DFT results

Task: estimate the DFT-PBEsol result for a (1 0 0)-oriented surface of tetragonal chromium phosphide (No. 109) (10.5 Å thick) (remark: doubtful).
Answer: N(E) within ~0.2 eV of EF 0.782 states/eV per atom, spin polarization around the Fermi energy 9.62 % and maximum atom-resolved spin moment 2.695 Bohr magnetons

Task: estimate the DFT-HSE06 result for the (010) surface of Ag2CuAl4 (Imm2) (9.6 Å film) (remark: doubtful).
Answer: N(E) within ~0.2 eV of EF 0.292 states/eV per atom

Task: estimate the HISS result for trigonal CoPdNi2 (No. 156).
Answer: N(E) within ~0.2 eV of EF 0.269 states/eV per atom and spin polarization around the Fermi energy -22.04 %

Task: estimate the DFT-PBEsol result for a (1 1 0)-oriented surface of quaternary Heusler MnRhCoSn (8.6 Å thick).
Answer: N(E) within ~0.2 eV of EF 0.663 states/eV per atom, spin polarization around the Fermi energy 8.92 % and maximum atom-resolved spin moment 3.741 Bohr magnetons

Task: estimate the DFT-PBEsol result for the (11-20) surface of MnFePdNi (P3m1) (5.1 Å film).
Answer: N(E) within ~0.2 eV of EF 1.036 states/eV per atom, spin polarization around the Fermi energy -10.44 % and maximum atom-resolved spin moment 3.650 Bohr magnetons

Q: What does DFT (LDA) give for a (1 0 0)-oriented surface of tetragonal AgCu7 (No. 139) (9.1 Å thick)?
A: The N(E) within ~0.2 eV of EF is 0.279 states/eV per atom.

Q: What does DFT-HSE06 give for a (11-20)-oriented surface of hexagonal Cr4AlGeC2 (No. 187) (4.3 Å thick)?
A: The N(E) within ~0.2 eV of EF is 0.235 states/eV per atom, the spin polarization around the Fermi energy is 24.07 % and the maximum atom-resolved spin moment is 2.949 Bohr magnetons.

Q: What does DFT-PBEsol give for a (1 0 0)-oriented surface of tetragonal SrRh2SiAs (No. 107) (6.2 Å thick)?
A: The N(E) within ~0.2 eV of EF is 0.504 states/eV per atom.

Q: What does HSE12s give for a (11-20)-oriented surface of trigonal InSnBi (No. 156) (8.5 Å thick) (remark: doubtful)?
A: The N(E) within ~0.2 eV of EF is 0.444 states/eV per atom.

Task: estimate the DFT-r2SCAN result for the (100) surface of ScMnSi (P4/nmm) (3.7 Å film).
Answer: N(E) within ~0.2 eV of EF 0.879 states/eV per atom, spin polarization around the Fermi energy 21.90 % and maximum atom-resolved spin moment 3.081 Bohr magnetons

Q: What does DFT-PBEsol give for the (001) surface of AgZn4 (C2/m) (11.0 Å film)?
A: The N(E) within ~0.2 eV of EF is 0.259 states/eV per atom.

Task: estimate the DFT-PBEsol result for tetragonal TaRh2Ga (No. 123).
Answer: N(E) within ~0.2 eV of EF 0.470 states/eV per atom, Fermi velocity averaged over the Fermi surface 6.131 10⁵ m/s, G_Hill 107.5 GPa, polycrystalline Young's modulus (Hill) 280.8 GPa, elastic constant C11 399.7 GPa and elastic constant C12 140.9 GPa

Q: What does HSE03 give for a sheet of HfSbTe4 (C2/m) (1 layer)?
A: The N(E) within ~0.2 eV of EF is 0.345 states/eV per atom.

Q: What does DFT-HSE06 give for a (110)-oriented film of MnAu2Zn (roughly 9 angstroms thick)?
A: The N(E) within ~0.2 eV of EF is 0.285 states/eV per atom, the spin polarization around the Fermi energy is -4.47 % and the maximum atom-resolved spin moment is 4.574 Bohr magnetons.

Task: estimate the vdW-DF2 result for the (110) surface of WRhPt (I4mm) (5.8 Å film).
Answer: N(E) within ~0.2 eV of EF 0.995 states/eV per atom

Task: estimate the WC result for the (001) surface of HfGe (Fm-3m) (21.5 Å film).
Answer: N(E) within ~0.2 eV of EF 0.221 states/eV per atom